Computed values

Compound  Method  Remark  Energy of reaction with all species adsorbed separately [eV]
the reaction CH3CNHCH* → CH3CNHC* + H* on Ru(10-15)  RPBE//rev-vdW-DF2  not checked against measurements  -0.85